{"formula": "Ag5ZnGa6", "sg": "C2/m, no. 12", "xc": "r2SCAN", "ε_2^inter(0.5 eV)": 130, "ε_2^inter(0.75 eV)": 58, "ε_2^inter(1 eV)": 33, "ε_2^inter(1.25 eV)": 25, "ε_2^inter(1.5 eV)": 22, "ε_2^inter(2 eV)": 16}
{"formula": "Ba2AgIn4Sn3", "sg": "P-4m2", "xc": "r2SCAN", "ε_2^inter(3 eV)": 14, "ε_2^inter(5 eV)": 4.4}
{"formula": "Mo2Ni3Pt4", "sg": "C2/m, no. 12", "xc": "r2SCAN", "ε_2^inter(0.5 eV)": 61, "ε_2^inter(0.75 eV)": 67, "ε_2^inter(1 eV)": 60, "ε_2^inter(1.25 eV)": 55, "ε_2^inter(1.5 eV)": 49, "ε_2^inter(2 eV)": 48}
{"formula": "Ba5SrZn6", "sg": "Cmmm, no. 65", "xc": "r2SCAN", "ε_2^inter(3 eV)": 3.1, "ε_2^inter(5 eV)": 3.0}
{"formula": "Sc3AgAu2", "sg": "P4/mmm, no. 123", "xc": "r2SCAN", "ε_2^inter(3 eV)": 7.7, "ε_2^inter(5 eV)": 6.6}
{"formula": "Nd2Zn3Ge6", "sg": "Cmcm, no. 63", "xc": "r2SCAN", "ε_2^inter(3 eV)": 23, "ε_2^inter(5 eV)": 8.9}
{"formula": "Sr2IrN", "sg": "I-42d, no. 122", "xc": "r2SCAN+rVV10", "ε_2^inter(0.5 eV)": 16, "ε_2^inter(0.75 eV)": 19, "ε_2^inter(1 eV)": 14, "ε_2^inter(1.25 eV)": 16, "ε_2^inter(1.5 eV)": 7.9, "ε_2^inter(2 eV)": 7.3}
{"formula": "ZnIn3", "sg": "Pnma, no. 62", "xc": "r2SCAN", "ε_2^inter(3 eV)": 5.7, "ε_2^inter(5 eV)": 1.3}
{"formula": "La5YAg6", "sg": "Cmmm, no. 65", "xc": "r2SCAN", "ε_2^inter(3 eV)": 7.3, "ε_2^inter(5 eV)": 4.6}
{"formula": "LiMg2Ir", "sg": "Fm-3m, no. 225", "xc": "r2SCAN", "ε_2^inter(3 eV)": 9.2, "ε_2^inter(5 eV)": 2.1}
{"formula": "WCoRuIr", "sg": "Pmmm, no. 47", "xc": "r2SCAN", "ε_2^inter(3 eV)": 32, "ε_2^inter(5 eV)": 11}
{"formula": "Ni2PdB", "sg": "Cmcm, no. 63", "xc": "r2SCAN", "ε_2^inter(0.5 eV)": 95, "ε_2^inter(0.75 eV)": 63, "ε_2^inter(1 eV)": 42, "ε_2^inter(1.25 eV)": 35, "ε_2^inter(1.5 eV)": 28, "ε_2^inter(2 eV)": 18}
{"formula": "Ag2PdGeSe4", "sg": "I-4, no. 82", "xc": "r2SCAN+rVV10", "ε_2^inter(3 eV)": 4.0, "ε_2^inter(5 eV)": 6.6}
{"formula": "La6YAl", "sg": "P4/mmm", "xc": "r2SCAN", "ε_2^inter(0.5 eV)": 112, "ε_2^inter(0.75 eV)": 75, "ε_2^inter(1 eV)": 56, "ε_2^inter(1.25 eV)": 46, "ε_2^inter(1.5 eV)": 37, "ε_2^inter(2 eV)": 22}
{"formula": "La2MgPd3Ge4", "sg": "P-4m2, no. 115", "xc": "r2SCAN", "ε_2^inter(0.5 eV)": 52, "ε_2^inter(0.75 eV)": 32, "ε_2^inter(1 eV)": 22, "ε_2^inter(1.25 eV)": 18, "ε_2^inter(1.5 eV)": 15, "ε_2^inter(2 eV)": 13}
{"formula": "YHfNi2", "sg": "P4/mmm, no. 123", "xc": "r2SCAN", "ε_2^inter(0.5 eV)": 44, "ε_2^inter(0.75 eV)": 27, "ε_2^inter(1 eV)": 22, "ε_2^inter(1.25 eV)": 24, "ε_2^inter(1.5 eV)": 13, "ε_2^inter(2 eV)": 10}